DFT (PBEsol) predicts that TiHf2Ga intermetallic [#123] (with the lattice vectors of TiNb2Ga) has a c-axis resistivity–mean free path product of 12.26 10⁻¹⁶ Ω m².

DFT (PBEsol) gives TiMoC [R-3m] a c-axis resistivity–mean free path product of 23.87 10⁻¹⁶ Ω m².